First-principles data

- monoclinic HfO<sub>2</sub>, interstitial Cu atom next to a Sc substitutional on Hf, charge +1, spin 1/2, about C1 symmetry, nucleus: O with 1 Cu at 1.93 Å and 3 Hf at 2.15 to 2.21 Å, 1.93 Å from the atom with the most spin: DD-PBE0 on HSE06 geometries isotropic ¹⁷O hyperfine coupling a -40.0 MHz, axial ¹⁷O hyperfine coupling b (A∥ = a + 2b) -16.1 MHz, quadrupole coupling eQVzz/h of ¹⁷O -3.19 MHz, net spin on the atom (in its Voronoi cell) 0.089 electrons
- monoclinic ZrO2 [P21/c], Ru on Zr's site, charge +2, spin 1, about C1 symmetry, nucleus: O with 1 Ru at 1.84 Å and 2 Zr at 2.29 to 2.30 Å, 1.84 Å from the atom with the most spin: DD-PBE0 on HSE06 geometries (remark: the ground state is unsure) isotropic ¹⁷O hyperfine coupling a -9.59 MHz, axial ¹⁷O hyperfine coupling b (A∥ = a + 2b) -12.3 MHz, quadrupole coupling eQVzz/h of ¹⁷O -5.52 MHz, net spin on the atom (in its Voronoi cell) 0.195 electrons